{"formula": "scandium oxide (Sc₂O₃)", "sg": "R-3", "case": "at 4 GPa", "expt.": "Sc2O3 (body-centred cubic, Ia-3) at ambient pressure: density 3.864 g/cm³", "xc": "r²SCAN", "ρ [g/cm^3]": 3.787, "mean NN distance [angstrom]": 2.049, "shortest Sc nearest-neighbor distance [angstrom]": 2.035}
{"formula": "ditantalum nitride (Ta₂N)", "sg": "I4₁/amd", "expt.": "Ta2N (hexagonal, P63/mmc): density 15600 kg/m³", "xc": "PBEsol", "ρ [g/cm^3]": 16.06, "mean NN distance [angstrom]": 2.142, "lattice parameter along the a axis [angstrom]": 4.373, "c lattice constant [angstrom]": 8.129, "⟨d_NN⟩ (Ta site, 3-fold coordination) [angstrom]": 2.173}
{"formula": "magnesium metastannate (MgSnO₃)", "sg": "R3m", "xc": "rev-vdW-DF2", "ρ [g/cm^3]": 4.547, "mean NN distance [angstrom]": 2.032, "lattice parameter along the a axis [angstrom]": 3.268, "c lattice constant [angstrom]": 22.63, "⟨d_NN⟩ (Sn site, 6-fold coordination) [angstrom]": 2.131}
{"formula": "CsCl-type SbIn", "expt.": "SbIn (zincblende, F-43m): density 5774 kg/m³ (300 K)", "xc": "PBE", "ρ [g/cm^3]": 7.143, "mean NN distance [angstrom]": 3.293, "lattice parameter along the a axis [angstrom]": 3.803, "⟨d_NN⟩ (Sb site, 8-fold coordination) [angstrom]": 3.293}
{"formula": "ordered ZnSe₀.₅Te₀.₅", "sg": "Pm", "case": "Pm-type order, 44% pairs of dissimilar atoms", "xc": "PBEsol", "ρ [g/cm^3]": 5.608, "mean NN distance [angstrom]": 2.484, "lattice parameter along the a axis [angstrom]": 7.158, "lattice constant b [angstrom]": 4.140, "c lattice constant [angstrom]": 10.11, "conventional unit-cell parameter β [deg]": 90.09}
{"formula": "PbSnH₄", "sg": "P4/nmm", "xc": "r2SCAN+rVV10", "ρ [g/cm^3]": 6.926, "mean NN distance [angstrom]": 2.111, "lattice parameter along the a axis [angstrom]": 4.163, "c lattice constant [angstrom]": 9.131, "mean radius of the first coordination shell around the hydrogen site [angstrom]": 2.506}
{"formula": "LaYNi2S6", "sg": "P4/mmm", "xc": "PBE", "ρ [g/cm^3]": 4.853, "mean NN distance [angstrom]": 2.425, "lattice parameter along the a axis [angstrom]": 4.491, "c lattice constant [angstrom]": 9.121, "⟨d_NN⟩ (S site, 2-fold coordination) [angstrom]": 2.270}
{"formula": "HfZrSi₂O₈", "sg": "I-4m2", "xc": "PBE", "ρ [g/cm^3]": 5.625, "mean NN distance [angstrom]": 1.730, "lattice parameter along the a axis [angstrom]": 6.666, "c lattice constant [angstrom]": 6.030, "⟨d_NN⟩ (Zr site, 8-fold coordination) [angstrom]": 2.213}
{"formula": "In₃P₂Sb", "sg": "C222", "xc": "PBEsol", "ρ [g/cm^3]": 5.176, "mean NN distance [angstrom]": 2.602, "lattice parameter along the a axis [angstrom]": 6.086, "lattice constant b [angstrom]": 18.24, "c lattice constant [angstrom]": 6.106}
{"formula": "ordered In₀.₇₅Ga₀.₂₅P", "sg": "P-43m", "case": "-3.6% [110] uniaxial strain", "xc": "PBEsol", "ρ [g/cm^3]": 4.741, "mean NN distance [angstrom]": 2.425, "shortest P–X distance (X in the first shell) [angstrom]": 2.362, "first-shell P bond distance (max.) [angstrom]": 2.532, "mean transverse strain ε_trans [%]": 0.967}
{"formula": "In2SbAs", "sg": "P1", "xc": "PBEsol", "ρ [g/cm^3]": 5.647, "mean NN distance [angstrom]": 2.683, "lattice parameter along the a axis [angstrom]": 7.719, "lattice constant b [angstrom]": 7.721, "c lattice constant [angstrom]": 7.725}
{"formula": "Ta5As6", "sg": "P63/mcm", "xc": "PBEsol", "ρ [g/cm^3]": 11.28, "mean NN distance [angstrom]": 2.579, "lattice parameter along the a axis [angstrom]": 6.165, "c lattice constant [angstrom]": 12.12, "⟨d_NN⟩ (As site, 6-fold coordination) [angstrom]": 2.706}
{"formula": "delafossite copper aluminum oxide", "sg": "R-3m", "expt.": "density 5.104 g/cm³ (rhombohedral, X-ray), a = 2.86 Å (delafossite, X-ray diffraction)", "xc": "PBE", "ρ [g/cm^3]": 4.957, "mean NN distance [angstrom]": 1.895, "lattice parameter along the a axis [angstrom]": 2.882, "c lattice constant [angstrom]": 17.12, "shortest Cu nearest-neighbor distance [angstrom]": 1.884}
{"formula": "Hf₂VRh", "sg": "I4₁/amd", "xc": "PBEsol", "ρ [g/cm^3]": 12.47, "mean NN distance [angstrom]": 2.754, "lattice parameter along the a axis [angstrom]": 6.549, "c lattice constant [angstrom]": 12.69}
{"formula": "sodium fluoride (NaF)", "sg": "Pm-3m", "expt.": "NaF (villiaumite, Fm-3m): density 2.8021 g/cm³ (X-ray)", "xc": "PBE", "ρ [g/cm^3]": 2.976, "mean NN distance [angstrom]": 2.478, "lattice parameter along the a axis [angstrom]": 2.861, "⟨d_NN⟩ (F site, 8-fold coordination) [angstrom]": 2.478}
{"formula": "W₃ReS₈", "sg": "P-6m2", "xc": "PBE+D3(BJ)", "ρ [g/cm^3]": 7.955, "mean NN distance [angstrom]": 2.405, "lattice parameter along the a axis [angstrom]": 3.152, "c lattice constant [angstrom]": 24.11, "⟨d_NN⟩ (W site, 6-fold coordination) [angstrom]": 2.408}